bare Ru(0001) vs. hydroxylated monoclinic ZrO₂(1̄11) (4.5 bridging OH nm⁻²), initial uptake of tris(acetylacetonato)ruthenium with no inhibitor, precursor pressure of 10 Pa
functional: transition-state theory on r²SCAN+rVV10 (no better than guessing on published processes)
remark: this method missed its lab check on sticking probabilities; first steps on ideal surfaces, not a film's selectivity; the limits are for a further step that takes 1 s or no time; this approach missed its lab check on selectivity; uptake on Ru(0001) may be too high; uptake on ZrO2 may be too high
lower estimate of log10 of the relative uptake rate, Ru(0001) vs. ZrO₂, at T = 150 °C: 0.6
lower estimate of log10 of the relative uptake rate, Ru(0001) vs. ZrO₂, at T = 250 °C: 2.1
lower estimate of log10 of the relative uptake rate, Ru(0001) vs. ZrO₂, at T = 350 °C: 3.2
upper bound of log_10(r_Ru(0001)/r_ZrO₂), r = uptake rate, at 150 °C: 3.0
upper bound of log_10(r_Ru(0001)/r_ZrO₂), r = uptake rate, at 250 °C: 4.1
upper bound of log_10(r_Ru(0001)/r_ZrO₂), r = uptake rate, at 350 °C: 4.7